A W dopant on a Ge site in Ge4SeS3 (space group P-1) (an ordered alloy, on the 2i site with 3 S neighbours at a mean 2.44 Å) was studied in HSE06, where its nearest-neighbor W-S distance (charge state -2) equals 2.42 Å and its W displacement from the ideal lattice site, charge state -2 equals 0.85 Å.